GGA-PBEsol predicts that ZrO<sub>2</sub> (polar orthorhombic, Pca2_1) co-doped with Gd on 3.12% and Sc on 3.12% of cation sites, with charge-compensating vacancies on 1.56% of the O sublattice (fully relaxed, one Zr<sub>30</sub>GdScO<sub>63</sub> SQS, uniform shift-across (SA) switching path through Pbcm, O passing through the cation planes) (remark: the same calculation in r2SCAN+rVV10 missed its lab check; real films switch at far lower fields) has an intrinsic switching field from the maximum slope of the energy path, forward of 15.2 MV/cm and a backward-switching intrinsic E<sub>c</sub>, from the steepest gradient of the energy–polarization path of 14.7 MV/cm. ωB97M-V/SMD//B3LYP-D4 predicts that aqueous-phase SiH<sub>3</sub>-Cl (starting species, no attack yet on the dash-marked bond) has a WBI of the Si–Cl bond to the leaving group of 0.86, an IAO atomic charge at the Si centre of 0.82 e, an IAO charge on the leaving Cl of -0.38 e, an ε<sub>HOMO</sub> of -11.199 eV and an E<sub>LUMO</sub> (possibly a diffuse state) of 0.975 eV. HISS gives interstitial oxygen in amorphous InGaZnO<sub>4</sub> quenched at 3 K/ps (at a site where it rests at charge 0 as a peroxide ion, with O bonded to Ga at 2.04 Å, Zn at 2.13 Å, In at 2.27 Å, and O bonded to In at 2.16 Å, In at 2.20 Å) (remark: a learned potential made the glass; not checked against measurements, and a related check on crystals missed; a single hole may be bound too weakly; one site in one model; includes a lasting rearrangement of the glass) a correlation energy U of -1.68 eV. GGA-PBEsol gives Hf<sub>0.5</sub>Zr<sub>0.5</sub>O<sub>2</sub>:Fe (Pca2₁, 12.5% cation-site substitution, 3.12% of O sites vacant for charge balance) (stress-free, one Hf<sub>14</sub>Zr<sub>14</sub>Fe<sub>4</sub>O<sub>62</sub> SQS, monodomain, 1 = long axis, 3 = polarization direction with fluorite as the nonpolar reference) (remark: not checked against measurements) a piezoelectric coefficient d<sub>33</sub> of -1.9 pm/V, a piezoelectric coefficient d<sub>31</sub> of -4.2 pm/V, a piezoelectric coefficient d<sub>32</sub> of -3.2 pm/V, a piezoelectric coefficient d<sub>15</sub> of -4.1 pm/V, a piezoelectric coefficient d<sub>24</sub> of 6.5 pm/V and a film piezoelectric modulus d33,f under substrate clamping, along c of -4.10 pm/V. ωB97M-V//ωB97X-D3(BJ) gives gaseous Ge(O)H (name: hydridooxogermanium) (remark: not checked against measurements; spin-contaminated) a vertical ionization energy of 9.84 eV. r²SCAN-D4//ωB97X-D3(BJ) gives the gas-phase bond fission of InH(OH) yielding In(OH) + H (remark: not checked against measurements) a bond dissociation energy (BDE) at 0 K of 1.02 eV. ωB97M-V//ωB97X-D3(BJ) predicts that the post-reaction complex for the gas-phase ligand metathesis TiF<sub>4</sub> + AlI<sub>3</sub> → TiF<sub>3</sub>I + AlFI<sub>2</sub> (spin multiplicity 1) (remark: not checked against measurements) has a H − H(separated reactants) at 298 K of -93.6 kJ/mol. r²SCAN + a Boltzmann size-effect model predicts that B2 PdCu ((110) single crystal, transport along [001], fully diffuse surface scattering (p = 0)) (remark: not checked against measurements; its bulk resistivity comes from a calculation that missed its lab check) has a square-wire resistivity at 295 K and 5 nm linewidth of 29.8 micro-ohm cm, a square-wire resistivity at 295 K and 10 nm linewidth of 17.3 micro-ohm cm and a square-wire resistivity at 295 K and 20 nm linewidth of 10.7 micro-ohm cm. r²SCAN-D4//ωB97X-D3(BJ) predicts that the WHF<sub>2</sub> + F⁺ + 2e⁻ channel in the electron ionization of gas-phase WHF<sub>3</sub> (remark: not checked against measurements; a ground state's spin is unsure) has a thermochemical onset at 0 K of 23.19 eV. rev-vdW-DF2 on r²SCAN+rVV10 geometries predicts that one Ne atom in a-HfSiO<sub>4</sub> (lowest-energy site in one cell, centered 2.7 Å from the nearest atom of the pristine glass, shortest contact Ne–O 2.73 Å) (remark: not checked against measurements; a learned potential made the glass) has an energy of solution from the gas phase (negative if energetically favourable) of -0.05 eV. LAK on r²SCAN geometries predicts that an O atom (bonded to 2 In and 1 Ga; 2.47 Å from the defect) at an O vacancy holding one H (charge -1; as H on metal; the missing O was bonded to 3 In; nearest metals In at 1.9 Å, In at 2.2 Å, In at 2.4 Å, In at 2.5 Å and Ga at 3.6 Å) in a-In–Ga–Zn–O with cation ratio In:Ga:Zn = 5:1:6 (remark: such values missed their lab check; a learned potential made the glass; it may ionize in a larger cell; metals trap two of the electrons, and in HSE06 such forms are almost never as stable as charge +1; includes a lasting rearrangement of the glass) has an oxygen-17 quadrupolar coupling C_Q of 4.85 MHz. LDA predicts that tetragonal (P42/nmc) HfO2 with Gd on 12.5% of the cation sites and compensating vacancies on 3.12% of the O sites (stress-free, one quasi-random Hf28Gd4O62 cell) (remark: not checked against measurements; the tetragonal cell is distorted, and is tetragonal only on average) has a short lattice constant of the pseudocubic cell of 5.064 Å, a pseudocubic lattice parameter b<sub>pc</sub>, with a<sub>pc</sub> ≤ b<sub>pc</sub> ≤ c<sub>pc</sub> of 5.065 Å and a pseudocubic long-axis length of 5.082 Å. transition-state theory with Eckart tunneling on PW6B95-D3(BJ)//ωB97X-D3(BJ) predicts that the gas-phase oxidative addition Ir(C2H4)Cp + H2O → IrH(C2H4)Cp(OH) (remark: the same calculation in ωB97M-V missed its lab check on rates; may be far slower at low pressure) has a base-10 logarithm of the limiting high-pressure rate constant k<sub>∞</sub> in cm³ molecule⁻¹ s⁻¹ at 100 °C of -15.7, a base-10 logarithm of the limiting high-pressure rate constant k<sub>∞</sub> in cm³ molecule⁻¹ s⁻¹ at 200 °C of -15.3, a base-10 logarithm of the limiting high-pressure rate constant k<sub>∞</sub> in cm³ molecule⁻¹ s⁻¹ at 300 °C of -15.0 and a base-10 logarithm of the limiting high-pressure rate constant k<sub>∞</sub> in cm³ molecule⁻¹ s⁻¹ at 400 °C of -14.8. transition-state theory on r²SCAN+rVV10 gives the reaction [C4H12NSi]* + Ru(tmm)(CO)3 → [C4H12NSi]Ru(tmm)(CO)2* + CO (Ru(tmm)(CO)3 = tricarbonyl(trimethylenemethane)ruthenium) at a full inhibitor layer of bis(dimethylamino)dimethylsilane (bound by SiMe2(NMe2)2 + H* → SiC4H12N* + C2H7N; 1.9 per nm²) on OH-terminated disordered RuO<sub>2</sub> layer on Ru(0001) at 3.8 OH/nm², modelling native ruthenium oxide (lateral cell area 1.57 nm², under 10 Pa of gas) (remark: not checked against measurements; an unconfirmed saddle; one patch of a glass that a learned potential made; with estimated vibrations) an Arrhenius activation energy for reaction from the adsorbed state (250 °C) of 2.10 eV, a log10(ν / s⁻¹) of the reaction out of the adsorbed state at 250 °C of 12.4, a log10 of the first-order rate constant for reaction of the adsorbed species, in s⁻¹, at 250 °C of -7.8, a base-10 logarithm of the reverse rate coefficient in s⁻¹ at 250 °C of 6.3 and a lg of the reactive collision probability at the surface at 250 °C of -20.0. r²SCAN+rVV10 gives the reaction Si-N + HF → Si-F + H-N of one molecule with one Si-N bond in Si<sub>52</sub>N<sub>56</sub>H<sub>16</sub> supercell representing Si-rich amorphous SiN:H with 13 at% H (at one 1.71 Å bond picked as typical, with the attacked Si bonded to 1 H and 3 N, and the leaving N to 3 Si at angles of 115° and 118° to the bond, in the product) (remark: the glass is a bond-switching model; the attacked bond doesn't fully break) a q<sub>Bader</sub>(attacked Si) of 3.02 e, a q<sub>Bader</sub>(leaving N) of -2.04 e, an AIM charge on the fluorine atom from the reactant molecule of -0.87 e and a partial charge (Bader) on the transferred H of 0.46 e. ωB97M-V/C-PCM//B3LYP-D4 predicts that the oxidation of the Ge–Te bond in the GeTe cluster model GeH<sub>2</sub>(OH)-TeGeH<sub>3</sub> by H<sub>2</sub>O<sub>2</sub> in aqueous solution (reactants plus 3 explicit H2O, etchant conc. 1 M, multistep oxidative route) (remark: this method missed its lab check; probably too high, as this functional overestimates saddles with a long O-O bond) has a Gibbs energy of the first transition state relative to the separated reactants (Te-O forms, O-O breaks and H transfer, 25 °C) of 125.3 kJ/mol. HSE06 on r²SCAN geometries predicts that a Ga atom (bonded to 5 O; 3.45 Å from the defect) at interstitial H (charge -1; as H on metal; nearest metals In at 2.0 Å, In at 2.0 Å, In at 2.8 Å, In at 2.9 Å and In at 3.0 Å) in a-In–Ga–Zn–O with cation ratio In:Ga:Zn = 3:1:1 (remark: such values missed their lab check; a learned potential made the glass; usually not the lowest form at this charge; includes a lasting rearrangement of the glass) has a ⁷¹Ga QCC (C_Q) of 6.6 MHz. CCSD(T) with measured sublimation enthalpies and rev-vdW-DF2's formation energy of the solid predicts that the reaction 3 Mo(CO)6(g) + SiH3N(CH3)2(g) → Mo3Si(s) + CH3NCH2(g) + 18 CO(g) + 2 H2(g) has a ΔH_298K for the reaction of 7.56 eV. rev-vdW-DF2 gives the dissociation of Ir(CH<sub>3</sub>NC(CH<sub>3</sub>)NCH<sub>2</sub>)(CO)<sub>2</sub>* into Ir(CO)<sub>2</sub>* and CH<sub>3</sub>NC(CH<sub>3</sub>)NCH<sub>2</sub>* on Al/Ir-terminated IrAl(110) (remark: this method puts whole depositions too far uphill) a reaction energy with each species adsorbed separately of -0.66 eV. ωB97M-V/SMD//B3LYP-D4 with 12 explicit outer waters gives aqueous [Mn(C3H4N2)(OH)(H2O)4]⁺ (octahedral, sextet, ligand bound by 1 ring N, protonated at ring N; ligand, in any protonation state: pyrazole) a total IAO charge on the outer water molecules of 0.18 e. transition-state theory on rev-vdW-DF2//r²SCAN+rVV10 gives the reaction C8H11O2Si* + H2 → C8H12O2Si + H* at a full inhibitor layer of trimethoxy(phenyl)silane (bound by SiPh(OMe)3 + H* → SiC8H11O2* + CH4O; 2.1 per nm²) on amorphous SiO<sub>2</sub> with 4.1 OH/nm² (lateral cell area 1.45 nm², under 10 Pa of gas) (remark: r2SCAN+rVV10 missed its lab check on layers' densities and losses; one patch of a glass that a learned potential made; the slab has a lower form) a log10 of the net rate per site in s⁻¹ at 150 °C, for this reaction in the absence of competing ones of -27.9, a log10 of the net rate per site in s⁻¹ at 250 °C, for this reaction in the absence of competing ones of -22.1, a log10 of the net rate per site in s⁻¹ at 350 °C, for this reaction in the absence of competing ones of -18.2 and a log10 of the net rate per site in s⁻¹ at 450 °C, for this reaction in the absence of competing ones of -15.4. B2GP-PLYP-D3(BJ)//ωB97X-D3(BJ) predicts that the gas-phase dissociative electron attachment e⁻ + FeCp(CO)2 → Fe(CO)2 + Cp⁻ (remark: not checked against measurements; spin-contaminated) has a thermochemical onset at 0 K of 2.16 eV. r²SCAN + transition-state theory with r²SCAN vibrations gives the Al vacancy on Li-terminated L12 Al3Li(100) (surface atoms displaced to the lowest-energy structure found in the as-cut cell) (remark: this method missed its lab check on pure metals' adatoms; this form of the face wouldn't be stable in equilibrium) a log10 of the surface-defect hopping diffusivity in cm²/s at 300 °C of -7.5. HSE06 on r²SCAN geometries gives a Ga atom (bonded to 4 O; 3.88 Å from the defect) at an O vacancy (charge +2; the missing O was bonded to 2 In and 1 Ga; nearest metals In at 2.2 Å, Ga at 2.9 Å, Zn at 3.2 Å, In at 3.4 Å and Ga at 3.8 Å) in a-In–Ga–Zn–O with cation ratio In:Ga:Zn = 2:1:1 (remark: such values missed their lab check; a learned potential made the glass) a ⁷¹Ga QCC (C_Q) of 26.0 MHz.